Calculated properties

MACE-MPA-0 (machine-learned potential) gives Zr₃W₃Ge₂Si in P6̄2m a lowest optical phonon frequency at Γ (imaginary shown as negative) of 92.38 cm^-1.
GGA-PBEsol gives ZrTaNiSi₃ (zirconium tantalum nickel silicide) in Amm2 a lowest optical phonon frequency at Γ (imaginary shown as negative) of 128.0 cm^-1.
r2SCAN meta-GGA predicts that SrPdH₆ (strontium palladium hydride) in R3̄m (using the SrNiH₆ cell parameters) has a lowest optical phonon frequency at Γ (imaginary shown as negative) of 112.1 cm^-1, a mean electronic dielectric constant ε∞ of 5.457, a polarization-averaged long-wavelength refractive index of 2.336 and a signed birefringence (nε − nω) of 0.035.
PBEsol+D3(BJ) gives YSF in P6₃mc a lowest optical phonon frequency at Γ (imaginary shown as negative) of 61.10 cm^-1, a mean electronic dielectric constant ε∞ of 4.703, a polarization-averaged long-wavelength refractive index of 2.169 and a signed birefringence (nε − nω) of 0.073.
PET-OMAD-S (machine-learned potential) gives YNi₂Si₂ (yttrium nickel silicide) in I4/mmm (under biaxial strain of -2% in the (110) plane) a lowest optical phonon frequency at Γ (imaginary shown as negative) of 120.4 cm^-1.
HSE06 hybrid DFT predicts that LaScPt₂ intermetallic in Amm2 (using the LaYPt₂ cell parameters) has a lowest optical phonon frequency at Γ (imaginary shown as negative) of 36.81 cm^-1.
rVV10 gives MgGeSe2 in P63mc a lowest optical phonon frequency at Γ (imaginary shown as negative) of 14.71 cm^-1.
r2SCAN meta-GGA predicts that CaRuO4 in I41/a (-0.5% biaxial strain in the (001) plane) has a lowest optical phonon frequency at Γ (imaginary shown as negative) of 59.50 cm^-1.